Simulation summary

DFT-LDA gives an isolated sheet of Sb2SeTe2 (C2/m) (1 layer) an ionization potential (IP) of 5.08 eV.
r2SCAN meta-GGA predicts that a thin (001)-oriented layer of Ba2CuO8P2 (about 13 Å thick, with Se for the outermost O) has an ionization potential (IP) of 6.13 eV.
HSE06 hybrid DFT predicts that a thin (100)-oriented layer of Fr2I4Sn (about 12 Å thick (on the ordered crystal's own axes), with Br for the outermost I) has an ionization potential (IP) of 5.05 eV.
rev-vdW-DF2 gives the (100) surface of Rh2O3 (Pbcn) (3.6 Å film) an ionization potential (IP) of 4.71 eV.